Computed values

r²SCAN+rVV10 predicts that AlSi2P [R3m] has a volume per atom of 20.4 Å³ per atom.
rev-vdW-DF2 predicts that In2Sn [P-3m1] has a volume per atom of 27.2 Å³ per atom.
r²SCAN+rVV10 gives MoCoGa [F-43m] a volume per atom of 14.4 Å³ per atom.
r²SCAN predicts that LiAgF4 [C2/c] has a volume per atom of 12.0 Å³ per atom.